When CH₃CH₂I(ads) → C₂H₅(ads) + I(ads) on the Ni(111) surface is calculated with optB88-vdW//rev-vdW-DF2 (remark: not checked against measurements), the reaction energy with each species adsorbed separately is -1.04 eV.
We ran optB88-vdW//rev-vdW-DF2 on W(OH)F₄* dissociation into WF₄* and OH* on W(110) (remark: this method puts whole depositions too far uphill) and found that its reaction energy with each species adsorbed separately is -0.49 eV.
When the reaction Mo(EtCp)* → Mo* + (EtCp)* on Mo(110) is calculated with r2SCAN+rVV10//rev-vdW-DF2 (remark: this method puts whole depositions too far uphill), the reaction energy with each species adsorbed separately is 0.02 eV.
When the reaction Al(CH3CH(CH2)CH3)2Cl* → Al(CH3CH(CH2)CH3)Cl* + CH3CH(CH2)CH3* on Al/Ir-terminated IrAl(110) is calculated with r2SCAN+rVV10//rev-vdW-DF2 (remark: this method puts whole depositions too far uphill; an adsorbate has partly split), the reaction energy with each species adsorbed separately is -0.23 eV.
When CF₂C(O)CHC(CF₃)O(ads) → CF₂C(O)CHC(CF₂)O(ads) + F(ads) on the Cu(111) surface is calculated with r2SCAN+rVV10//rev-vdW-DF2 (remark: not checked against measurements), the reaction energy with each species adsorbed separately is -0.02 eV.
We ran ωB97M-V//r2SCAN+rVV10 on the reaction Hf-N-H* + Si2Cl6 → Hf-N-Si(SiCl3)Cl2* + HCl (next cycle's ligand exchange; following N-H* + HfCl4 → N-HfCl3* + HCl and then N-HfCl3* + NH3 → N-HfCl2(NH2)* + HCl and then N-HfCl2(NH2)* + NH3 → N-HfCl(NH2)2* + HCl and then N-HfCl(NH2)2* + NH3 → N-Hf(NH2)3* + HCl; the grafted Hf is bonded to one N and two NH2 of the surface; SiCl3 = trichlorosilyl) on β-Si₃N₄(0001) with 6.0 surface NH₂ and 6.0 surface NH species per square nanometre (slab model with a 1.50 nm² lateral cell) (remark: not checked against measurements; the by-product is still bonded) and found that its E_rxn with the gaseous product still adsorbed, relative to the separated reactants is -1.37 eV and its energy needed to release the adsorbed product into the gas phase is 0.64 eV.
When the etch step (*NH)2(*O)SiF + H(g) → (*NH)(*O)SiHF + *NH• (H• breaking the Si-N back bond, from the Si side; NH in place of two of the site's O neighbours) on α-cristobalite SiO₂(101) with 4.9 Q3 silanols per nm² (periodic surface cell, 1.63 nm² in area) is calculated with r2SCAN+rVV10 (remark: not checked against measurements; the product is barely a minimum), the reaction energy from the separated reactants to the product is 1.10 eV.
When RuH(PF₃)₂* dissociation into RuH(PF₃)* and PF₃* on Ru(0001) is calculated with RPBE//rev-vdW-DF2 (remark: this method puts whole depositions too far uphill; a bond is so stretched that an adsorbate may be little more than its pieces; a ligand is bound by another atom than usual), the reaction energy with each species adsorbed separately is -0.44 eV.
We ran optB88-vdW//rev-vdW-DF2 on cyclo[CH₂CH₂CH₂CHCH]* → cyclo[CH₂CH₂CHCHCH]* + H* on Si-terminated C54-TiSi₂(111) (remark: not checked against measurements) and found that its reaction energy with each species adsorbed separately is 0.37 eV.
We ran r2SCAN+rVV10 on the reaction SiH3* → SiH* + H2(g) (elimination from an adsorbed fragment; the group's H leaves with one of its own H atoms) at two bonded surface atoms (Ge-SiH3 and Ge-H) on otherwise H-saturated Ge(110) (slab model with a 1.36 nm² lateral cell) (remark: not checked against measurements) and found that its reaction energy including product desorption is 1.96 eV, its reaction energy with products still adsorbed is 1.90 eV and its energy needed to release the adsorbed product into the gas phase is 0.06 eV.
When CH₃CH₂CH₂CH₂(ads) → CH₃CH₂CH₂CH(ads) + H(ads) on the Ir(211) surface is calculated with RPBE//rev-vdW-DF2 (remark: not checked against measurements), the reaction energy with each species adsorbed separately is -0.53 eV.
When the TiSi(210) surface reaction SiHBr₃* → SiHBr₂* + Br* (Si-terminated slab, cell edges b < c < a) is calculated with r2SCAN+rVV10//rev-vdW-DF2 (remark: not checked against measurements), the reaction energy with each species adsorbed separately is -0.65 eV.
We ran rev-vdW-DF2//r2SCAN+rVV10 on the reaction MoOF4 → MoOF3* + F* on bare Pt(111) (1.07 nm² cell) (remark: not checked against measurements; its electronic state is in doubt; the product is barely a minimum) and found that its ΔE, separated reactants → adsorbed products is 0.49 eV.
We ran rev-vdW-DF2//r2SCAN+rVV10 on the reaction O-H* + MoOCl4 → O-MoOCl3* + HCl at a full inhibitor layer of ethanol (bound by EtOH + OH* → C2H5O* + H2O; 5.4 per nm²) on OH-terminated amorphous Al₂O₃ (7.2 OH nm⁻²) (1.11 nm² of surface per supercell) (remark: not checked against measurements; one patch of a glass that a learned potential made; the separated products may be too high; the slab has a lower form) and found that its overall reaction energy, separated reactants to separated products is -0.24 eV.
We ran rev-vdW-DF2 on Al(CH₃)BrCl* → Al(CH₃)Br* + Cl* on the Al-terminated Al₃Ti(110) surface (remark: this method puts whole depositions too far uphill) and found that its reaction energy with each species adsorbed separately is 0.20 eV.
We ran rev-vdW-DF2 on Al(N(CH₃)₃)* → Al* + N(CH₃)₃* on Al/Co-terminated CoAl(110) (remark: this method puts whole depositions too far uphill) and found that its reaction energy with each species adsorbed separately is 0.53 eV.